| Formula | Space group | Case | Functional | Atomic volume [Å3/atom] |
|---|---|---|---|---|
| Ta3W2C5 | I4/mmm | -0.8% biaxial strain in the (001) plane | GGA-PBE | 10.8 |